1. the reaction N(CH3)3* → CH3N(CH2)CH3* + H* on Ni(111): RPBE//rev-vdW-DF2 (remark: not checked against measurements) reaction energy for separately adsorbed reactants and products 0.26 eV